First-principles data

niobium pentoxide (space group P2/m, monoclinic) / DFT-PBEsol / shortest distance from Nb to another atom 1.898 Å
Sb$_{2}$STe$_{2}$, 2D form, biaxially strained in plane by -1.2% / PBE0@PBE / computed band gap 2.09 eV